First-principles data

Within HSE06 on r²SCAN geometries, nitrogen replacing arsenic at the gallium core of the Lomer edge dislocation in gallium monoarsenide (No. 216) (Burgers vector 1/2⟨110⟩, line along ⟨110⟩, glide plane (001), core structure: 5/7 ring, one defect per 16.0 Å of line) (remark: the same calculation in r2SCAN missed its lab check in Si; the crystal between the cell's cores is strongly sheared) is found to have a binding energy to the dislocation (positive if they attract, Fermi level 0.28 eV above the valence band) of 1.17 eV and a binding energy to the dislocation (positive if they attract, Fermi level 0.69 eV above the valence band) of 1.16 eV.
Within r²SCAN, P on Si's site at the Si core of the Lomer edge dislocation in SiC (F-43m) (Burgers vector 1/2⟨110⟩, line along ⟨110⟩, glide plane (001), core structure: 5/7 ring, one defect per 12.3 Å of line) (remark: this method missed its lab check in Si; the crystal between the cell's cores is strongly sheared) is found to have a binding energy to the dislocation (positive if they attract, Fermi level 0.34 eV above the valence band) of 0.84 eV and a binding energy to the dislocation (positive if they attract, Fermi level 1.66 eV above the valence band) of 0.84 eV.